Computed values

Task: estimate the RPBE result for interstitial C at the (101) twin boundary in MnP-type NiSi (one solute atom per 1.01 nm²) (remark: not checked against measurements; the fracture surfaces are metastable; may depend strongly on the coverage).
Answer: Rice-Wang ΔW$_{sep}$ per solute, most favorable free-surface site on either side of the fracture (< 0 embrittling) -1.02 eV